DFT results

r2SCAN+rVV10 predicts that K₂TlIrBr₆ (space group R3̄) has an electron density of states mass of 3.3 m_e, an effective density of conduction states at 300 K of 1.5e+20 per cm³, a distance to the next conduction band of 0.00 eV, a hole mass of 2.6 m_e, a hole density of states mass of 6.0 m_e and an effective density of valence states at 300 K of 3.7e+20 per cm³.
r2SCAN+rVV10 gives Tl₂DyBiSe₄ (space group P2/m) an electron density of states mass of 0.29 m_e, an effective density of conduction states at 300 K of 3.8e+18 per cm³, a distance to the next conduction band of 0.44 eV, a hole mass of 0.37 m_e, a hole density of states mass of 0.37 m_e and an effective density of valence states at 300 K of 5.7e+18 per cm³.
r2SCAN+U predicts that MnPd2F8 (space group C2/c) has an electron density of states mass of 5.0 m_e, an effective density of conduction states at 300 K of 2.8e+20 per cm³, a distance to the next conduction band of its spin of 0.00 eV, a hole mass of 3.8 m_e, a hole density of states mass of 5.1 m_e and an effective density of valence states at 300 K of 2.9e+20 per cm³.
r2SCAN+rVV10 gives Cs₄BeSb₂ (space group R3̄m) an electron density of states mass of 0.37 m_e, an effective density of conduction states at 300 K of 5.6e+18 per cm³, a distance to the next conduction band of 0.67 eV, a hole mass of 1.8 m_e, a hole density of states mass of 3.6 m_e and an effective density of valence states at 300 K of 1.7e+20 per cm³.
r2SCAN+rVV10 predicts that CdAs2 (space group I4122) has an electron density of states mass of 0.29 m_e, an effective density of conduction states at 300 K of 4e+18 per cm³, a distance to the next conduction band of 1.91 eV, a hole mass of 0.44 m_e, a hole density of states mass of 0.45 m_e and an effective density of valence states at 300 K of 7.5e+18 per cm³. Measurements on CdAs2 (I4122) find a hole mass of 0.346 m_e (tetragonal, single crystal, transverse, cyclotron resonance).
r2SCAN+rVV10 gives Cs₃KAg₂As₂ (space group Pm) an electron density of states mass of 0.65 m_e, an effective density of conduction states at 300 K of 1.3e+19 per cm³, a distance to the next conduction band of 0.37 eV, a hole mass of 2.4 m_e, a hole density of states mass of 2.4 m_e and an effective density of valence states at 300 K of 9.4e+19 per cm³.
r2SCAN+rVV10 predicts that C₃₂H₃₄Cl₄O₆W₂ (space group P1̄) has an electron density of states mass of 9.8 m_e, an effective density of conduction states at 300 K of 7.7e+20 per cm³, a distance to the next conduction band of 0.18 eV, a hole density of states mass of 13 m_e, an effective density of valence states at 300 K of 1.1e+21 per cm³ and a distance to the next valence band of 0.07 eV.
r2SCAN+rVV10 predicts that KLiPu2Cl8 (space group P2/m) has an electron density of states mass of 21 m_e, an effective density of conduction states at 300 K of 2.4e+21 per cm³, a distance to the next conduction band of its spin of 0.16 eV, a hole density of states mass of 32 m_e, an effective density of valence states at 300 K of 4.6e+21 per cm³ and a distance to the next valence band of its spin of 0.10 eV.
r2SCAN+rVV10 gives C₁₂H₃₄Gd₂N₂O₂₆P₄ (space group P1̄) an electron density of states mass of 18 m_e, an effective density of conduction states at 300 K of 1.9e+21 per cm³, a distance to the next conduction band of its spin of 0.07 eV, a distance to the conduction bottom of the other spin of 0.00 eV, a hole density of states mass of 14 m_e and an effective density of valence states at 300 K of 1.3e+21 per cm³.
r2SCAN predicts that La8Cu7O19 (space group C2/c) has an electron density of states mass of 4.1 m_e, an effective density of conduction states at 300 K of 2.1e+20 per cm³, a distance to the next conduction band of its spin of 0.00 eV, a hole mass of 3.7 m_e, a hole density of states mass of 4.2 m_e and an effective density of valence states at 300 K of 2.1e+20 per cm³.
r2SCAN gives Ca6NiN5 (space group P63/mcm) an electron density of states mass of 5.6 m_e, an effective density of conduction states at 300 K of 3.3e+20 per cm³, a distance to the next conduction band of its spin of 0.00 eV, a hole mass of 4.9 m_e, a hole density of states mass of 4.0 m_e and an effective density of valence states at 300 K of 2e+20 per cm³.
r2SCAN+rVV10 predicts that C₁₅H₂₀BrNO₃ (space group P2₁) has an electron density of states mass of 8.4 m_e, an effective density of conduction states at 300 K of 6.1e+20 per cm³, a distance to the next conduction band of 0.00 eV, a hole mass of 11 m_e, a hole density of states mass of 9.8 m_e and an effective density of valence states at 300 K of 7.7e+20 per cm³.
r2SCAN predicts that rock-salt AgCl (space group Fm-3m) has an electron density of states mass of 0.29 m_e, an effective density of conduction states at 300 K of 3.9e+18 per cm³, a hole mass of 0.85 m_e, a hole density of states mass of 6.6 m_e, an effective density of valence states at 300 K of 4.3e+20 per cm³ and a distance to the next valence band of 0.00 eV.
r2SCAN+rVV10 predicts that Ac₂MgN₂Br₂ (space group I4/mmm) has an electron density of states mass of 0.66 m_e, an effective density of conduction states at 300 K of 1.3e+19 per cm³, a distance to the next conduction band of 0.24 eV, a hole mass of 1.0 m_e, a hole density of states mass of 2.3 m_e and an effective density of valence states at 300 K of 8.5e+19 per cm³.
r2SCAN gives LiSr₂BiS₄ (space group Imma) an electron density of states mass of 0.87 m_e, an effective density of conduction states at 300 K of 2e+19 per cm³, a distance to the next conduction band of 0.72 eV, a hole mass of 1.3 m_e, a hole density of states mass of 2.6 m_e and an effective density of valence states at 300 K of 1.1e+20 per cm³.
r2SCAN gives chalcopyrite-type CuPN₂ an electron density of states mass of 0.42 m_e, an effective density of conduction states at 300 K of 6.9e+18 per cm³, a distance to the next conduction band of 0.25 eV, a hole mass of 3.7 m_e, a hole density of states mass of 7.8 m_e and an effective density of valence states at 300 K of 5.5e+20 per cm³.
r2SCAN predicts that MgZn₄(Se₂O₄)(Se₂O₅)₂(SeO₃)₂ (space group P1) has an electron density of states mass of 4.6 m_e, an effective density of conduction states at 300 K of 2.5e+20 per cm³, a distance to the next conduction band of 0.07 eV, a hole mass of 7.9 m_e, a hole density of states mass of 10 m_e and an effective density of valence states at 300 K of 8.2e+20 per cm³.
r2SCAN+U predicts that Mo2Si4O7(PO4)4 (space group P-1) has an electron density of states mass of 16 m_e, an effective density of conduction states at 300 K of 1.6e+21 per cm³, a distance to the next conduction band of its spin of 0.05 eV, a hole mass of 6.9 m_e, a hole density of states mass of 13 m_e and an effective density of valence states at 300 K of 1.1e+21 per cm³.
r2SCAN gives BaLa₂ZnO₅ (space group I4/mcm) an electron density of states mass of 1.1 m_e, an effective density of conduction states at 300 K of 2.8e+19 per cm³, a distance to the next conduction band of 0.93 eV, a hole mass of 1.5 m_e, a hole density of states mass of 2.4 m_e and an effective density of valence states at 300 K of 9.6e+19 per cm³.
r2SCAN predicts that Li2Cu2TeO6 (space group C2/m) has an electron density of states mass of 21 m_e, an effective density of conduction states at 300 K of 2.5e+21 per cm³, a distance to the next conduction band of its spin of 0.01 eV, a hole mass of 5.0 m_e, a hole density of states mass of 8.1 m_e and an effective density of valence states at 300 K of 5.8e+20 per cm³.
r2SCAN+rVV10 gives Na3BiPu2Te6 (space group C2/m) an electron density of states mass of 16 m_e, an effective density of conduction states at 300 K of 1.5e+21 per cm³, a distance to the next conduction band of its spin of 0.00 eV, a hole mass of 2.6 m_e, a hole density of states mass of 2.6 m_e and an effective density of valence states at 300 K of 1.1e+20 per cm³.
r2SCAN gives Rb2PdAuO4 (space group Amm2) an electron density of states mass of 12 m_e, an effective density of conduction states at 300 K of 9.8e+20 per cm³, a distance to the next conduction band of its spin of 0.02 eV, a distance to the conduction bottom of the other spin of 1.68 eV, a hole mass of 1.5 m_e and a hole density of states mass of 2.5 m_e.
r2SCAN gives K₃Ta₃Si₂O₁₃ (space group P6̄2m) an electron density of states mass of 2.6 m_e, an effective density of conduction states at 300 K of 1e+20 per cm³, a distance to the next conduction band of 0.17 eV, a hole mass of 6.0 m_e, a hole density of states mass of 12 m_e and an effective density of valence states at 300 K of 1e+21 per cm³.
r2SCAN gives CaLuIO₆ (space group P3̄1c) an electron density of states mass of 0.69 m_e, an effective density of conduction states at 300 K of 1.4e+19 per cm³, a distance to the next conduction band of 0.40 eV, a hole mass of 6.8 m_e, a hole density of states mass of 10 m_e and an effective density of valence states at 300 K of 8.4e+20 per cm³.
r2SCAN gives Ba₂CaOsN₄ (space group Pmmn) an electron density of states mass of 6.8 m_e, an effective density of conduction states at 300 K of 4.4e+20 per cm³, a distance to the next conduction band of 0.00 eV, a hole mass of 2.0 m_e, a hole density of states mass of 7.6 m_e and an effective density of valence states at 300 K of 5.2e+20 per cm³.
r2SCAN+rVV10 predicts that RbBrCl₂ (space group R3̄m) has an electron density of states mass of 3.3 m_e, an effective density of conduction states at 300 K of 1.5e+20 per cm³, a distance to the next conduction band of 3.81 eV, a hole mass of 2.1 m_e, a hole density of states mass of 5.8 m_e and an effective density of valence states at 300 K of 3.5e+20 per cm³.
r2SCAN gives Tl₂PbOsO₆ (space group R3̄) an electron density of states mass of 2.5 m_e, an effective density of conduction states at 300 K of 9.9e+19 per cm³, a distance to the next conduction band of 0.00 eV, a hole mass of 0.38 m_e, a hole density of states mass of 0.37 m_e and an effective density of valence states at 300 K of 5.8e+18 per cm³.
r2SCAN gives Ba₃Al₂N₄ (space group C2/c) an electron density of states mass of 1.3 m_e, an effective density of conduction states at 300 K of 3.5e+19 per cm³, a distance to the next conduction band of 0.26 eV, a hole mass of 1.7 m_e, a hole density of states mass of 4.6 m_e and an effective density of valence states at 300 K of 2.4e+20 per cm³.
r2SCAN+rVV10 gives Cs₃BiSe₃ (space group P2₁3) an electron density of states mass of 8.2 m_e, an effective density of conduction states at 300 K of 5.9e+20 per cm³, a distance to the next conduction band of 0.00 eV, a hole mass of 14 m_e, a hole density of states mass of 15 m_e and an effective density of valence states at 300 K of 1.5e+21 per cm³.
r2SCAN+U predicts that RbBa₂Cr₂F₁₁ (space group I4/mmm) has an electron density of states mass of 4.2 m_e, an effective density of conduction states at 300 K of 2.2e+20 per cm³, a distance to the next conduction band of its spin of 0.20 eV, a hole mass of 45 m_e, a hole density of states mass of 21 m_e and an effective density of valence states at 300 K of 2.4e+21 per cm³.
r2SCAN gives K₂HfTe₃O₁₂ (space group R3̄m) an electron density of states mass of 0.42 m_e, an effective density of conduction states at 300 K of 6.8e+18 per cm³, a distance to the next conduction band of 3.14 eV, a hole mass of 3.0 m_e, a hole density of states mass of 8.8 m_e and an effective density of valence states at 300 K of 6.5e+20 per cm³.
r2SCAN predicts that Ba₂ZnReO₆ (space group Fm3̄m) has an electron density of states mass of 6.3 m_e, an effective density of conduction states at 300 K of 4e+20 per cm³, a distance to the next conduction band of its spin of 0.00 eV, a distance to the conduction bottom of the other spin of 0.21 eV, a hole mass of 3.0 m_e and a hole density of states mass of 9.3 m_e.